Task: estimate the DFT (PBEsol) result for the (0001) surface of Lu in P63/mmc (10.7 Å film).
Answer: density of states within about 0.2 eV of the Fermi energy 2.181 states/eV per atom